Simulation summary

[BLYP] KPPb [P6₃mc], neutral missing Pb atom (VPb), cell size N_atoms = 24: calculated max. energy gap near E_F = 0.537 eV, calculated electronic gap between occupied and empty levels = 0.000 eV
[r2SCAN] ordered Mg₀.₂₅Cd₀.₃₇₅Zn₀.₃₇₅S [Pm], Cu-for-Mg substitution (CuMg) (site 2 of 2), on 1 of 4 sublattice sites (remark: doubtful: the moment doesn't fit the electron count, so bands are partly filled on this k-mesh): calculated max. energy gap near E_F = 1.894 eV, calculated electronic gap between occupied and empty levels = 0.000 eV
[HSE06] Lu₃O₇Ta [C222₁]: calculated max. energy gap near E_F = 5.115 eV, calculated electronic gap between occupied and empty levels = 5.115 eV
[HSE06] Cl₁₂CoSc₇ [R3̄], Ca-for-Sc substitution (CaSc) (next to 5 Cl and 1 Co), on 1 of 14 sublattice sites: calculated max. energy gap near E_F = 0.694 eV, calculated electronic gap between occupied and empty levels = 0.694 eV, total magnetization of the cell = 1 μ_B, max. atomic spin moment m_s = 0.811 μ_B
[HISS] In2SSe2, As substituting for Se (site 1 of 2) in a sheet, 1 in 8: calculated max. energy gap near E_F = 1.641 eV, calculated electronic gap between occupied and empty levels = 1.641 eV, total magnetization of the cell = 1 μ_B, max. atomic spin moment m_s = 0.526 μ_B
[PBEsol+D3(BJ)] ordered Cs₀.₅K₀.₅MgSb [P4mm], neutral Cu in an interstitial position (Cuᵢ), cell size N_atoms = 24 (remark: doubtful: the moment doesn't fit the electron count, so bands are partly filled on this k-mesh): calculated max. energy gap near E_F = 0.697 eV, calculated electronic gap between occupied and empty levels = 0.000 eV
[PBEsol] STe₂Zn₃ [P6₃mc], Se-for-S substitution (SeS), on 1 of 8 sublattice sites: calculated max. energy gap near E_F = 0.358 eV, calculated electronic gap between occupied and empty levels = 0.358 eV
[HSE06] Au₃P₇Sn [P2₁/m]: calculated max. energy gap near E_F = 0.504 eV, calculated electronic gap between occupied and empty levels = 0.504 eV